Simulation summary

r2SCAN predicts that an In atom (bonded to 5 O; 2.72 Å from the defect) at interstitial H (charge +1; as a hydroxyl; nearest metals Zn at 2.4 Å, Zn at 2.5 Å, Zn at 2.5 Å, In at 2.6 Å and In at 2.7 Å) in amorphous indium gallium zinc oxide with an atomic ratio of In:Ga:Zn = 5:1:3 (remark: such values missed their lab check, which had only other elements; a learned potential made the glass; the structure isn't a minimum in HSE06; includes a lasting rearrangement of the glass) has a ¹¹⁵In quadrupole coupling C_Q (eQV_zz/h) of -211 MHz and an asymmetry parameter η of the electric field gradient tensor of 0.70.
r2SCAN predicts that an In atom (bonded to 6 O; to 5 O without the defect; 3.46 Å from the defect) at an O vacancy (charge 0; the missing O was bonded to 1 In and 2 Ga; nearest metals In at 1.3 Å, Ga at 1.6 Å, In at 3.5 Å, Ga at 3.5 Å and Ga at 3.5 Å) in In-Ga-O in the amorphous phase (In:Ga at. ratio 1:1) (remark: such values missed their lab check, which had only other elements; a learned potential made the glass; includes a lasting rearrangement of the glass) has a ¹¹⁵In quadrupole coupling C_Q (eQV_zz/h) of 257 MHz and an asymmetry parameter η of the electric field gradient tensor of 0.76.
r²SCAN with semicore states gives an In atom (bonded to 6 O at 2.05 to 2.22 Å) in amorphous indium gallium zinc oxide with an atomic ratio of In:Ga:Zn = 2:1:3 (quenched structure 7, no defects) (remark: such values missed their lab check, which had only other elements; a learned potential made the glass) a ¹¹⁵In quadrupole coupling C_Q (eQV_zz/h) of -161 MHz.
HSE06 on r²SCAN geometries predicts that an In atom (bonded to 6 O; 2.60 Å from the defect) at an O vacancy holding two H (charge +2; as one H on metal and a hydroxyl; the missing O was bonded to 1 In and 2 Ga; nearest metals Ga at 1.9 Å, Ga at 2.2 Å, In at 2.8 Å, In at 3.4 Å and In at 3.5 Å) in amorphous indium gallium zinc oxide with an atomic ratio of In:Ga:Zn = 3:1:1 (remark: such values missed their lab check, which had only other elements; a learned potential made the glass) has a ¹¹⁵In quadrupole coupling C_Q (eQV_zz/h) of 342 MHz.